When a (110)-oriented surface of InAuHf in I4/mmm (d_slab = 4.8 Å) is calculated with r2SCAN, the average DOS within approximately ±0.2 eV of the Fermi level is 0.809 states/eV per atom. When the (101) surface of Rh5Cu in P4/mmm (10.4 Å film) is calculated with PBEsol, the average DOS within approximately ±0.2 eV of the Fermi level is 1.443 states/eV per atom. We ran HSE06 on a film with its surfaces parallel to the (100) planes of FeMnBaP2 (thickness ≈ 8 Å) and found that its average DOS within approximately ±0.2 eV of the Fermi level is 0.400 states/eV per atom, its electron spin polarization in an energy window around EF is 30.74 % and its largest local spin magnetic moment μ_spin is 3.597 μB. We ran HSE06 on a (110)-oriented surface of ZnAgAuPt in P4mm (d_slab = 8.1 Å) (remark: doubtful) and found that its average DOS within approximately ±0.2 eV of the Fermi level is 0.272 states/eV per atom. We ran LDA on the (0001) surface of BiAs3 in R-3m (11.0 Å film) and found that its average DOS within approximately ±0.2 eV of the Fermi level is 0.180 states/eV per atom. When a (100)-oriented surface of ordered InP0.2As0.8 in I4/mmm (d_slab = 7.9 Å) is calculated with LDA (remark: doubtful), the average DOS within approximately ±0.2 eV of the Fermi level is 0.515 states/eV per atom. When Co2ZrAs2 in P4/nmm is calculated with r2SCAN, the average DOS within approximately ±0.2 eV of the Fermi level is 0.374 states/eV per atom, the electron spin polarization in an energy window around EF is 13.37 % and the largest local spin magnetic moment μ_spin is 0.842 μB. When the (10-10) surface of YbZnSn in P63mc (11.9 Å film) is calculated with r2SCAN (remark: doubtful), the average DOS within approximately ±0.2 eV of the Fermi level is 2.843 states/eV per atom. We ran BEEF-vdW on a (101)-oriented surface of Pt4V in I4/m (d_slab = 9.8 Å) and found that its average DOS within approximately ±0.2 eV of the Fermi level is 1.132 states/eV per atom. When the (10-11) surface of Ca4Pt3 in R-3m (4.1 Å film) is calculated with r2SCAN+SOC, the average DOS within approximately ±0.2 eV of the Fermi level is 0.240 states/eV per atom. When a (100)-oriented surface of GaCu2Ca2 in Immm (d_slab = 4.2 Å) is calculated with r2SCAN+D3(BJ)-ATM, the average DOS within approximately ±0.2 eV of the Fermi level is 0.614 states/eV per atom. We ran r2SCAN+D3(BJ) on ordered Zr0.5Ti0.5B2 in P6/mmm and found that its average DOS within approximately ±0.2 eV of the Fermi level is 0.118 states/eV per atom. When a film with its surfaces parallel to the (100) planes of IrFe3 (film thickness ca. 8 Å, {0001} surface in the underlying hexagonal setting, Ru substitution at the outermost Fe positions) is calculated with r2SCAN, the average DOS within approximately ±0.2 eV of the Fermi level is 1.076 states/eV per atom, the electron spin polarization in an energy window around EF is 4.33 % and the largest local spin magnetic moment μ_spin is 2.421 μB. We ran r2SCAN on GaBa in I4/mmm and found that its average DOS within approximately ±0.2 eV of the Fermi level is 0.814 states/eV per atom. When the (10-10) surface of Zr6GeSb2 in P-62m (19.5 Å film) is calculated with BEEF-vdW, the average DOS within approximately ±0.2 eV of the Fermi level is 0.701 states/eV per atom. When a (110)-oriented surface of Al3CuAg4 in P2/m (d_slab = 9.8 Å) is calculated with r2SCAN, the average DOS within approximately ±0.2 eV of the Fermi level is 0.279 states/eV per atom. We ran vdW-DF2 on a (010)-oriented surface of Al4CuPdCa2 in Amm2 (d_slab = 10.4 Å) and found that its average DOS within approximately ±0.2 eV of the Fermi level is 0.533 states/eV per atom. We ran r2SCAN on a (10-10)-oriented surface of SnPd2Y in P63/mmc (d_slab = 3.9 Å) (remark: doubtful) and found that its average DOS within approximately ±0.2 eV of the Fermi level is 0.560 states/eV per atom. We ran HSE06 on the (100) surface of PdAuSn6Sb2 in C2 (17.4 Å film) and found that its average DOS within approximately ±0.2 eV of the Fermi level is 0.333 states/eV per atom. We ran r2SCAN+D3(BJ)-ATM on ZrPd7As2 in I4/mmm and found that its average DOS within approximately ±0.2 eV of the Fermi level is 0.408 states/eV per atom. When a (010)-oriented surface of ordered In0.6Al0.4P in C2/m (d_slab = 7.5 Å) is calculated with r2SCAN+SOC, the average DOS within approximately ±0.2 eV of the Fermi level is 0.227 states/eV per atom. When a film with its surfaces parallel to the (0001) planes of Co3Fe2 (~10 Å slab cut parallel to the {111} planes of the cubic parent structure) is calculated with HISS (remark: not the ground state), the average DOS within approximately ±0.2 eV of the Fermi level is 0.214 states/eV per atom, the electron spin polarization in an energy window around EF is -6.55 % and the largest local spin magnetic moment μ_spin is 3.186 μB. When a (010)-oriented surface of Ni2TaTiSi2 in Amm2 (d_slab = 5.9 Å) is calculated with PBEsol, the average DOS within approximately ±0.2 eV of the Fermi level is 0.951 states/eV per atom. We ran r2SCAN+rVV10 on the (11-20) surface of SrAl in R-3m (6.7 Å film) and found that its average DOS within approximately ±0.2 eV of the Fermi level is 0.771 states/eV per atom.